Calculations on the reaction O-H* + Ru(tmm)(CO)3 → O-Ru(CO)3(tmm·H)* (Ru(tmm)(CO)3 = tricarbonyl(trimethylenemethane)ruthenium) at a full inhibitor layer of 1,3-dimethylimidazol-2-ylidene (bound by IMe + H* → C5H9N2*; 0.7 per nm²) on methyl-terminated amorphous SiO2 with residual OH (2.8 Si-CH3 and 1.4 OH per nm²), a model of SiOCH (1.45 nm² cell, gas at 10 Pa) with transition-state theory on r2SCAN+rVV10 (remark: not checked against measurements; from a constrained structure, not a true saddle; one patch of a glass that a learned potential made; the slab may have a lower form; the true top may be higher; with estimated vibrations) yield a k_B T² d ln k/dT for the reaction from the adsorbed state at 250 °C of 0.96 eV, a log10 of the first-order pre-exponential factor for reaction of the adsorbed species in s⁻¹ at 250 °C of 13.1, a log10 of the first-order rate constant for reaction of the adsorbed species, in s⁻¹, at 250 °C of 3.8, a log10 of the back-reaction rate constant in s⁻¹ at 250 °C of 4.5 and a log10 of the site-normalised forward rate (s⁻¹) at 250 °C, reverse step neglected of -5.4. Calculations on an F atom (bonded to Si of the surface; accepting an H bond from N) of reacted F2 (split into FH2N (with NH2 from the slab, with no bond to the surface) and F (on Si)) on (0001)-oriented β-Si3N4 with surface concentrations of 6.0 × 10¹⁴ NH2/cm² and 6.0 × 10¹⁴ NH/cm² (coverage 0.67 per nm²) with r2SCAN ΔSCF on r2SCAN+rVV10 geometries (remark: its lab check passed, but had no case like this; other products may be lower) yield a BE(F 1s) relative to E_vac of the surface prior to adsorption (single-line experimental calibration) of 689.93 eV. Calculations on the reaction Hf(NEtMe)4 → Hf(NEtMe)3* + NEtMe* (dissociative adsorption) on bare monoclinic HfO2(-111) (1.31 nm² cell) with rev-vdW-DF2//r2SCAN+rVV10 (remark: r2SCAN+rVV10 missed its lab check on barriers; a higher saddle may lie on the way; a lower path may exist; a more strongly bound state lies off this path; crowded by its periodic images; the saddle covers only a later part of the step) yield a ΔE‡ (from the adsorbed state) of 0.66 eV and an overall activation energy, largest rise from any state to a later one of 0.66 eV. With HSE06 ΔSCF on r2SCAN geometries, we obtain for a hydroxyl's O at an O vacancy holding two H (charge +2) in low-density amorphous structure of InGaZnO4 at 5.24 grams per cubic centimetre (remark: a learned potential made the glass; some sites include a lasting rearrangement of the glass) a 1σ scatter in ΔE_B(O 1s) over 8 sites of 0.53 eV. With PBE0-D3(BJ)//ωB97X-D3(BJ), we obtain for the gas-phase dissociative electron attachment e⁻ + HfCl3(StBu) → HfCl2(StBu) + Cl⁻ (remark: not checked against measurements) a thermochemical threshold at 0 K of 1.74 eV. With PBEsol ΔSCF on r2SCAN+rVV10 geometries, we obtain for a Ge atom (in Cl3Ge; bonded to 3 Cl, and to Si of the surface) of reacted GeCl4 (split into Cl3Ge (on Si) and Cl (on Si)) on Si(100)-(2×1) with two H atoms per dimer, one at each end (coverage 0.85 per nm²) (remark: its lab check passed, but had no case like this; a 3p hole stands in for the 3d one; other products may be lower) a BE(Ge 3d5/2) relative to E_vac of the surface prior to adsorption (single-line experimental calibration) of 35.87 eV. Calculations on MoH/Mo5Si3(110) (Si-terminated) with RPBE//rev-vdW-DF2 (remark: the same calculation in rev-vdW-DF2 missed its lab check) yield a formation energy with respect to solid Mo and gas-phase H2 of 0.95 eV. Calculations on OH-bearing a-Al2O3 + 1.8 HCl(ads)/nm² in a rearranged geometry (1.11 nm² cell) with r2SCAN+rVV10 (remark: a rebuilt layer, which a real surface needn't reach; from a provisional projection; one patch of a glass that a learned potential made) yield an arithmetic mean of the Cl-Al ICOHP over added Cl atoms bonded to 1 Al of -6.79 eV and a mean Cl-Al bond order (ICOBI) for added Cl bonded to 1 Al of 0.76.